Computed values

At the HSE06 level, Ru2CoNi2Al3 in R3m shows a density of states N(E) averaged over approximately EF ± 0.2 eV of 0.324 states/eV per atom, a spin polarisation in the vicinity of the Fermi level of -21.34 % and a maximum atom-resolved spin moment of 2.304 Bohr magnetons.
According to TM, As4 Ba1 F16 Sr1 in C2/m, #12 (remark: doubtful: it includes the strain energy of another functional's geometry) has an enthalpy of mixing ΔH_mix from the C2/m end members BaAs2F8 and SrAs2F8 of 11.05 meV/atom.
According to r2SCAN, Bi substituting for Sn (6-fold site) in Cu1 Mn2 Sn2 in P2/c, #13 (substitution level 1/12) has an a-axis length of 4.356 Å, a unit-cell parameter b of 7.649 Å, a cell length c of 5.405 Å, a ⟨dNN⟩ (dopant site, 6-fold coordination) of 2.786 Å and a relative change in volume per atom of 1.372 %.
At the DD-RSH-CAM level, Si substituting for O in barium tungstate in C2/c, #15 (substitution level 1/16) (remark: doubtful) shows a calculated largest gap near EF of 3.321 eV.
At the HSE06 level, AgHg2InS4 in Cm shows a calculated band-gap energy of 0.68 eV.
At the HISS level, Bi substituting for Sn in Pd5 Sn2 in C2/c, #15 (substitution level 1/8) shows a density of states N(E) averaged over approximately EF ± 0.4 eV of 0.261 states/eV per atom.
At the LDA level, Pt1 Sc3 Si2 Zn3 in P-62m, #189 shows a density of states N(E) averaged over approximately EF ± 0.2 eV of 0.418 states/eV per atom.
At the PBEsol level, Nb substituting for Ta in Pd1 Ta2 in Fmmm, #69 (substitution level 1/18) shows a density of states N(E) averaged over approximately EF ± 0.4 eV of 0.759 states/eV per atom.
According to r2SCAN, the neutral O vacancy (next to 3 Pt) in a sheet of Mn1 O8 Pt3 (supercell of 36 atoms) (remark: not the ground state) has an E_vac − E_VBM of 7.44 eV.
At the r2SCAN level, the (110) face of Rh4 Ti1 Zr3 in P4/mmm, #123 (6.6 Å thick film) shows a surface energy per unit area of 1.63 J m-2.
According to PBEsol, Ta substituting for Hf in Hf2 Ni1 Zr1 in P4/mmm, #123 (substitution level 1/16) has a density of states N(E) averaged over approximately EF ± 0.4 eV of 0.896 states/eV per atom.
According to PBEsol, the (100) face of Al1 Ni5 Pt6 in C2/m, #12 (12.9 Å thick film) has a density of states N(E) averaged over approximately EF ± 0.2 eV of 1.356 states/eV per atom, a spin polarisation in the vicinity of the Fermi level of -46.27 % and a maximum atom-resolved spin moment of 0.648 Bohr magnetons.
According to LDA, the (110) face of Bi2 Ni1 in Pa-3, #205 (4.6 Å thick film) has a WF of 4.39 eV.
According to optB88-vdW, VPd2NiGe2 in P-4m2 has a calculated band-gap energy of 0.00 eV.
According to optB88-vdW, the (010) face of Mg2 Rh3 Si1 in Cmmm, #65 (12.7 Å thick film) has a WF of 4.52 eV.
According to HSE06, Au2 Ca2 Ga1 Mg3 in Cm, #8 has a density of states N(E) averaged over approximately EF ± 0.2 eV of 0.415 states/eV per atom.
At the r2SCAN level, Cu2 P1 S4 in I-42m, #121 shows a calculated band-gap energy of 0.00 eV.
At the BEEF-vdW level, Ge2 La2 Sc1 in P4/mbm, #127 shows a density of states N(E) averaged over approximately EF ± 0.2 eV of 0.862 states/eV per atom.
According to rVV10, Fe substituting for Sb (site 2 of 3) in Sb1 Te1 in P-3m1, #164 (substitution level 1/24) (remark: doubtful: the moment doesn't fit the electron count, so bands are partly filled on this k-mesh) has a calculated energy gap between occupied and unoccupied states of 0.000 eV.
According to HSE06, Ga substituting for Al (13-fold site) in Al4 Co3 Cu1 in P4/mmm, #123 (substitution level 1/16) has a density of states N(E) averaged over approximately EF ± 0.4 eV of 0.233 states/eV per atom.
At the HSE06 level, Cd5 Mg1 Te7 Zn1 in R3m, #160 shows an a-axis length of 4.588 Å and a cell length c of 78.79 Å.
According to HSE06, a neutral interstitial H atom in cadmium sulfide in R3m, #160 (in the sulfur-rich limit, using a cell of 24 atoms) (remark: doubtful: it includes the strain energy of another functional's geometry) has a formation energy E_f of 2.24 eV.
According to HSE06, the (110) face of zinc-blende beryllium oxide (10.8 Å thick film) has a nearest-neighbor distance averaged over all atoms of 1.599 Å, a vertical distance between the film's topmost and bottommost nuclei of 9.330 Å and a smallest interatomic separation of 1.523 Å.
According to HSE03+SOC, the (010) face of Cs1 In2 O2 Rb1 in Cm, #8 (5.3 Å thick film) (remark: doubtful: it includes the strain energy of another functional's geometry) has a surface energy per unit area of 0.23 J m-2.
According to r2SCAN, the (100) face of Al1 In2 Zr1 in I4/mmm, #139 (4.1 Å thick film) (remark: doubtful) has a density of states N(E) averaged over approximately EF ± 0.2 eV of 0.725 states/eV per atom.
According to PBEsol, Pb substituting for Sn (next to 4 Sn and 2 Te) in Sn3 Te1 in P4/mmm, #123 (substitution level 1/24) has a density of states N(E) averaged over approximately EF ± 0.4 eV of 0.449 states/eV per atom.
At the HSE06 level, Se2 Te1 Zn3 in Cc, #9 shows an a-axis length of 7.162 Å, a unit-cell parameter b of 12.41 Å, a cell length c of 7.159 Å, a mass density of 5.332 g/cm³, a nearest-neighbor distance averaged over all atoms of 2.499 Å and a cell angle beta (conventional cell) of 109.4 deg.
At the OFR2 level, the neutral Zr vacancy (site 2 of 2) in Hf3 Se6 Te4 Zr2 in P3m1, #156 (supercell of 45 atoms) shows a density of states N(E) averaged over approximately EF ± 0.4 eV of 0.192 states/eV per atom.
At the TASK level, Ga substituting for Si in silica in R-3, #148 (Ga doping level: 8.33%) shows a total spin moment per cell of 1 Bohr magnetons and a maximum atom-resolved spin moment of 0.429 Bohr magnetons.
At the optPBE-vdW level, Ga2 La1 Sc2 in Fmmm, #69 shows a density of states N(E) averaged over approximately EF ± 0.4 eV of 1.069 states/eV per atom.
At the HSE06 level, the neutral As vacancy (site 1 of 2) in As3 Bi1 La6 Te2 in P-1, #2 (36-atom host supercell, chemical potentials taken from the elemental phases) (remark: doubtful: it includes the strain energy of another functional's geometry) shows a formation energy E_f of 4.20 eV.
According to r2SCAN+D3(BJ), arsenic in P2_1/c, #14 has a mass density of 5.321 g/cm³, a nearest-neighbor distance averaged over all atoms of 2.470 Å and an As–neighbour distance averaged over the 3 closest atoms of 2.470 Å. In the lab, As (grey, trigonal, R-3m) shows a density of 5.73 g/cm³ (298 K).